Simulation summary

When the neutral point defect Moᵢ in ordered Mo₀.₇₅W₀.₂₅S₂ (Imm2, no. 44) (24-atom supercell, referenced to the pure elements) is calculated with r2SCAN+rVV10 (remark: doubtful: it includes the strain energy of another functional's geometry), the defect formation energy is 2.4 eV.
When the neutral point defect Vac(Ti) in TiVO₄ (Cmmm, no. 65) (24-atom supercell, referenced to the pure elements) is calculated with DFT-PBE, the defect formation energy is 7.7 eV.
When the neutral point defect V(Bi) in Bi₃Sb₅ (R3m, no. 160) (in the bismuth-rich limit, using a cell of 32 atoms) is calculated with DFT-PBE, the defect formation energy is 1.6 eV.
We ran DFT (LDA) on the neutral point defect Sc(Sn) in SnSc₂Te₄ (R3̄m, no. 166) (28-atom supercell, referenced to the pure elements) (remark: doubtful: it includes the strain energy of another functional's geometry) and found that its defect formation energy is -1.6 eV.
When the neutral point defect V(S) (next to 3 Zr) in ZrMoS₄ (P6̄m2, no. 187) (24-atom supercell, referenced to the pure elements) is calculated with DFT (LDA) (remark: doubtful: it includes the strain energy of another functional's geometry), the defect formation energy is 2.8 eV.
We ran TPSS on the neutral point defect V(Y) in AlB2-type yttrium diboride (in the yttrium-rich limit, using a cell of 24 atoms) (remark: doubtful: it includes the strain energy of another functional's geometry) and found that its defect formation energy is 4.9 eV.
We ran PBE+D3(BJ) on a neutral I-on-S antisite (site 3 of 4) in Sb4S4BrI3 (Pm) (24-atom cell, from the pure elements) and found that its defect formation energy is 1.1 eV.
We ran DFT-PBEsol on the neutral point defect V(Al) (next to 4 As) in Al₃PAs₂ (I4̄m2, no. 119) (30-atom supercell, referenced to the pure elements) (remark: doubtful) and found that its defect formation energy is 4.2 eV.
We ran DFT (r2SCAN) on the neutral point defect Te(Sn) in SnWS₂TeSe (P3m1, no. 156) (24-atom supercell, referenced to the pure elements) (remark: doubtful: it includes the strain energy of another functional's geometry) and found that its defect formation energy is 1.3 eV.
When a neutral Zr vacancy (14-fold site) in omega-Zr (P6/mmm) (36-atom cell, from the pure elements) is calculated with PET-OMAD-S (machine-learned potential), the defect formation energy is 2.6 eV.
When the neutral point defect Si(Ir) in IrNi₃Si₄ (Pm, no. 6) (32-atom supercell, referenced to the pure elements) is calculated with PET-OMAD-S (machine-learned potential), the defect formation energy is 2.4 eV.
We ran DFT (r2SCAN) on a neutral Ge vacancy (site 5 of 6) in SnGe3 (Pmn21) (32-atom cell, Sn-rich) and found that its defect formation energy is 1.9 eV.
When the neutral point defect V(Si) (site 2 of 6) in ordered Si₀.₅Ge₀.₅ (Cm, no. 8) (in the silicon-rich limit, using a cell of 36 atoms) is calculated with MACE-MPA-0 (machine-learned potential), the defect formation energy is 2.0 eV.
When a neutral Si vacancy (site 3 of 5) in GeSi5C6 (P3m1) (48-atom cell, from the pure elements) is calculated with DFT (r2SCAN), the defect formation energy is 7.3 eV.
When the neutral point defect Taᵢ in Hf₂ZrTaO₈ (Amm2, no. 38) (24-atom supercell, referenced to the pure elements) is calculated with DFT-PBE (remark: doubtful: it includes the strain energy of another functional's geometry), the defect formation energy is 5.4 eV.
We ran DFT (LDA) on the neutral point defect Ga(Se) (site 1 of 2) in Ga₄TeSe₂S (P3m1, no. 156) (32-atom supercell, referenced to the pure elements) (remark: doubtful: it includes the strain energy of another functional's geometry) and found that its defect formation energy is 2.8 eV.